Formula  Case  Method  Remark  Total IAO charge of the explicit outer hydration shell [e]
[TiO(C6H5O3)(OH)3]²⁻ dissolved in water  octahedral, singlet, ligand bound by 1 carbonyl O and 1 phenolic O; ligand, in any protonation state: maltolate  ωB97M-V/SMD//B3LYP-D4 with 12 explicit outer waters  -  -0.71
aqueous-phase [Ga(H2PO4)3(H2O)3]  octahedral, singlet, ligand bound by 3 phosphoryl O, protonated at phosphoryl O ×6; ligand, in any protonation state: phosphate  ωB97M-V/SMD//B3LYP-D4 with 12 explicit outer waters  -  0.44
[RuI2(H2O)4]+ (solvent: water)  six-coordinate octahedral, total spin 1/2  ωB97M-V/SMD//B3LYP-D4 with 12 explicit outer waters  -  0.62
aqueous [Co(C2H8N2)3]²⁺  octahedral, quartet, ligand bound by 6 amine N; ligand, in any protonation state: ethylenediamine  ωB97M-V/SMD//B3LYP-D4 with 12 explicit outer waters  -  0.16
[Ru(C3H4N2)2(OH)(H2O)3]²⁺(aq)  octahedral, doublet, ligand bound by 2 ring N, protonated at ring N ×2; ligand, in any protonation state: pyrazole  ωB97M-V/SMD//B3LYP-D4 with 12 explicit outer waters  -  0.37
[Co(HSO4)(H2O)5]²⁺(aq)  octahedral, singlet, ligand bound by 1 sulfuryl O, protonated at sulfuryl O; ligand, in any protonation state: sulfate  ωB97M-V/SMD//B3LYP-D4 with 12 explicit outer waters  -  0.86
aqueous-phase [ReO3(C6H5O2)(H2O)]  octahedral, singlet, ligand bound by 1 phenolic O and 1 phenolic OH, protonated at coordinated phenolic O; ligand, in any protonation state: catecholate  ωB97M-V/SMD//B3LYP-D4 with 12 explicit outer waters  a species often fell apart among outer waters  0.27
aqueous-phase [Hf(C6H10NO4)(OH)(H2O)2]  capped trigonal prismatic, singlet, ligand bound by 2 alcohol O, 1 amine N and 1 carboxyl O; ligand, in any protonation state: bicinate  ωB97M-V/SMD//B3LYP-D4 with 12 explicit outer waters  -  -0.10
[Mg(C3H3O4)(H2O)4]+ (solvent: water)  octahedral, singlet, ligand bound by 2 carboxyl O, protonated at carboxyl O; ligand, in any protonation state: malonate  ωB97M-V/SMD//B3LYP-D4 with 12 explicit outer waters  -  0.39